Simulation summary

We ran DFT (PBEsol) on a Cd dopant on a Li site (CdLi) (next to 8 Li) in cubic Li₃In [#225] (sublattice concentration 1/24) and found that its cell length a is 6.578 Å, its average bond length at the dopant site (8 nearest neighbors) is 2.833 Å and its ΔV/V (per-atom volumes) is -0.459 %.

When rhombohedral IGZO (InGaZnO₄) [#160] is calculated with SevenNet-0+D3(BJ) (machine-learned potential), the ΔEf is -1.7 eV atom⁻¹.

We ran DFT (PBE) on the (0001) surface of SnO2 [P3221] (6.4 Å film) and found that its surface formation energy is 0.8 J m-2.

When Bi4Te3SSe2 [Pm] is calculated with PBE+D3(BJ), the average volume per atom is 30 Å^3/atom.

We ran DFT (PBE) on cubic AgCo₃ [#221] and found that its total magnetic moment per atom is 1.3 μB per atom.

We ran r²SCAN+D3(BJ) on a neutral Pt-site vacancy (VPt) (next to 6 S) in trigonal PtSeS [#156] (supercell of 36 atoms) and found that its DOS within ~0.4 eV of EF is 0.316 states/eV per atom.

We ran DFT (PBE) on a Pd dopant on a Co site (PdCo) (next to 5 Co, 2 Ge, 3 Ni and 3 Si) in monoclinic Co₃NiSiGe [#6] (16.7% Pd-doped) and found that its DOS within ~0.4 eV of EF is 0.787 states/eV per atom, its electron spin polarization in an energy window around EF is -30.59 %, its total spin moment per cell is 2.826 Bohr magnetons and its maximum spin magnetic moment on a single atom is 0.770 Bohr magnetons.

When a neutral Cl-site vacancy (VCl) in hexagonal cesium nickel chloride (CsNiCl₃) [#194] (30-atom host supercell, chemical potentials taken from the elemental phases) is calculated with DFT (PBEsol), the defect formation enthalpy ΔHf is 1.9 eV.